Computed values

With PET-OMat-S (machine-learned potential), we obtain for Co$_{Ru}$ in I$_3$Ru (space group P6$_3$/mcm) (1/6 substitution) (remark: doubtful: it includes the strain energy of another functional's geometry) a ΔE$_{sub}$ of -0.01 eV. Calculations on Si$_{Ga}$ in CGaHf$_2$ (space group R3m) (1/7 substitution) with optB88-vdW (remark: doubtful: it includes the strain energy of another functional's geometry) yield a ΔE$_{sub}$ of 0.03 eV. With r2SCAN+SOC, we obtain for Sn$_{Zn}$ in Ag$_3$Y$_4$Zn (space group P4/mmm) (1/4 substitution) (remark: doubtful: it includes the strain energy of another functional's geometry) a ΔE$_{sub}$ of -0.73 eV. With PET-OMAD-S (machine-learned potential), we obtain for Cd$_{Mg}$ in AlMg$_2$Pd$_5$ (space group Pbam) (1/8 substitution) a ΔE$_{sub}$ of 0.89 eV. Calculations on Sc$_{Ti}$ in ordered Zr$_{0.2}$Ti$_{0.8}$ (space group C2/m) (1/24 substitution) with TM (remark: doubtful: it includes the strain energy of another functional's geometry) yield a ΔE$_{sub}$ of 0.24 eV. Calculations on Hf$_{Ti}$ (14-fold site) in Sn$_7$Ti$_{10}$ (space group P$\bar{3}$1m) (1/20 substitution) with TM (remark: doubtful: it includes the strain energy of another functional's geometry) yield a ΔE$_{sub}$ of 0.06 eV. Calculations on As substituting for Se in TiSnS3Se (space group Imm2) (1 in 6) with HSE06 yield a ΔE$_{sub}$ of 1.44 eV. Calculations on Pr substituting for La in orthorhombic LaGaO3 (space group Pnma) (1 in 8) with MACE-MPA-0+D3(BJ) (machine-learned potential) yield a ΔE$_{sub}$ of 0.32 eV. With PET-MAD-S 1.6 (machine-learned potential), we obtain for Mo$_{Ti}$ (13-fold site) in IrTi$_4$Zr (space group C2/m) (1/24 substitution) a ΔE$_{sub}$ of -0.05 eV. With r2SCAN+rVV10, we obtain for Co$_{Ni}$ in Al$_3$Cu$_2$Ir$_2$Ni (space group Cmm2) (1/4 substitution) (remark: doubtful: it includes the strain energy of another functional's geometry) a ΔE$_{sub}$ of 0.23 eV. With PBEsol, we obtain for Sc$_{Nb}$ (8-fold site) in InNb$_3$Ru$_4$ (space group R$\bar{3}$m) (1/12 substitution) a ΔE$_{sub}$ of -1.44 eV. Calculations on Fe$_{Ru}$ in KO$_3$Ru (space group R$\bar{3}$m) (1/8 substitution) with PBEsol (remark: doubtful) yield a ΔE$_{sub}$ of -0.60 eV. Calculations on La$_{Ba}$ in Au$_3$BaSi (space group C2/m) (1/6 substitution) with PBEsol yield a ΔE$_{sub}$ of -0.27 eV. With r2SCAN, we obtain for Sb substituting for Se (next to 4 Zn) in HgZn3Se2Te2 (space group P3m1) (1 in 8) a ΔE$_{sub}$ of 1.92 eV. With r2SCAN-L, we obtain for C$_{B}$ in B$_2$Mo$_5$P (space group Fmmm) (1/8 substitution) (remark: doubtful: it includes the strain energy of another functional's geometry) a ΔE$_{sub}$ of 1.65 eV. With PBEsol, we obtain for Bi$_{Ge}$ in Ge$_2$Pd$_3$Pt (space group C2/c) (1/8 substitution) a ΔE$_{sub}$ of 1.14 eV. Calculations on Ru$_{Lu}$ in M-type LuO$_4$Ta (1/4 substitution) with PBEsol yield a ΔE$_{sub}$ of 9.62 eV. Calculations on Pt$_{Au}$ (5-fold site) in Au$_3$Ge$_4$La$_2$Pd (space group P4mm) (1/12 substitution) with PET-MAD-S 1.6 (machine-learned potential) yield a ΔE$_{sub}$ of -1.20 eV. With r2SCAN, we obtain for Pb substituting for Sb (4-fold site) in Ba2Cu4AsSb3 (space group C222) (1 in 9) a ΔE$_{sub}$ of 0.50 eV. With PET-MAD-S 1.6 (machine-learned potential), we obtain for Hg substituting for Ga in CaZn3Ga (space group I4mm) (1 in 5) a ΔE$_{sub}$ of 0.39 eV. Calculations on In$_{Cd}$ in ordered Cd$_{0.4}$Zn$_{0.6}$O (space group R$\bar{3}$m) (1/8 substitution) with r2SCAN+D4 yield a ΔE$_{sub}$ of -0.13 eV. Calculations on B$_{Si}$ in MgO$_3$Si post-perovskite (1/12 substitution) with r2SCAN+D3(BJ)-ATM yield a ΔE$_{sub}$ of 5.34 eV. Calculations on Sn$_{Ga}$ in GaIr$_2$Ti (space group P4/mmm) (1/8 substitution) with r2SCAN-L (remark: doubtful: it includes the strain energy of another functional's geometry) yield a ΔE$_{sub}$ of 1.13 eV. Calculations on Si$_{N}$ in r-BN (1/32 substitution) with SCAN+rVV10 yield a ΔE$_{sub}$ of 9.12 eV. With BEEF-vdW, we obtain for Mg substituting for Si in C54 TiSi2 (space group Fddd) (1 in 24) (remark: doubtful: it includes the strain energy of another functional's geometry) a ΔE$_{sub}$ of 1.61 eV. With LDA, we obtain for Ga$_{Cd}$ (site 1 of 2) in CdMg$_2$O$_4$Zn (space group Pm) (1/4 substitution) (remark: doubtful: it includes the strain energy of another functional's geometry) a ΔE$_{sub}$ of -1.42 eV. With PBEsol, we obtain for Co$_{Ni}$ in AuNb$_6$Ni (space group Pm$\bar{3}$) (1/4 substitution) a ΔE$_{sub}$ of 0.03 eV. With r2SCAN, we obtain for Au substituting for Ti in ramsdellite TiO2 (space group Pnma) (1 in 8) a ΔE$_{sub}$ of 11.11 eV. With HSE06, we obtain for Ni substituting for Fe in FePd7 (space group Fm-3m) (1 in 4) a ΔE$_{sub}$ of 1.04 eV. Calculations on Pt$_{Ni}$ (6-fold site) in La$_7$Ni$_{16}$ (space group Fmm2) (1/32 substitution) with PBEsol yield a ΔE$_{sub}$ of -1.20 eV. With r2SCAN, we obtain for Se$_{Cl}$ (site 2 of 2) in CaCl$_6$Na$_2$Pb (space group R3) (1/18 substitution) a ΔE$_{sub}$ of 3.01 eV. Calculations on Co$_{Ta}$ in TaTe$_4$ (space group C2/c) (1/6 substitution) with PBEsol yield a ΔE$_{sub}$ of 2.31 eV.